Computed values

According to LAK on r2SCAN geometries, an O atom (bonded to 1 In and 2 Ga at 1.87 to 2.12 Å) in non-crystalline In-Ga oxide of metal composition In:Ga = 1:1 (pristine, quenched model 7) (remark: such values missed their lab check; a learned potential made the glass) has a nuclear quadrupole coupling constant C_Q of ¹⁷O of 3.81 MHz.
At the LAK on r2SCAN geometries level, an O atom (bonded to 1 In and 2 Ga; 3.22 Å from the defect) at an O vacancy holding two H (charge +2; as one H on metal and a hydroxyl; the missing O was bonded to 1 In and 2 Ga; nearest metals Ga at 1.8 Å, Ga at 1.9 Å, In at 2.5 Å, Ga at 3.2 Å and Ga at 3.6 Å) in non-crystalline In-Ga oxide of metal composition In:Ga = 1:5 (remark: such values missed their lab check; a learned potential made the glass) shows a nuclear quadrupole coupling constant C_Q of ¹⁷O of 4.66 MHz.
At the HSE06 on r2SCAN geometries level, an O atom (bonded to 1 In and 2 Ga; 2.70 Å from the defect) at an O vacancy with one H 2.0 Å away (charge -1; as H on metal; the missing O was bonded to 1 In and 2 Ga; the metals nearest to the vacant site are In at 1.5 Å, Ga at 2.0 Å, Ga at 2.6 Å, Zn at 3.3 Å and Ga at 3.4 Å) in amorphous phase of In-Ga-Zn-O with 2:3:1 cation stoichiometry (remark: such values missed their lab check; a learned potential made the glass; it may ionize in a larger cell; metals trap two of the electrons, and in HSE06 such forms are almost never as stable as charge +1; the sign means little, as η is near 1) shows a nuclear quadrupole coupling constant C_Q of ¹⁷O of 3.27 MHz.
At the DFT (r2SCAN) level, an O atom (bonded to 1 Ga and 2 Zn; 3.67 Å from the defect) at interstitial H (charge +1; as a hydroxyl; nearest metals Zn at 2.5 Å, Ga at 2.5 Å, Ga at 2.6 Å, Zn at 2.6 Å and Ga at 2.7 Å) in amorphous In-Ga-Zn oxide (In:Ga:Zn = 1:4:1) (remark: such values missed their lab check; a learned potential made the glass) shows a nuclear quadrupole coupling constant C_Q of ¹⁷O of 5.44 MHz and an EFG asymmetry parameter η of 0.55.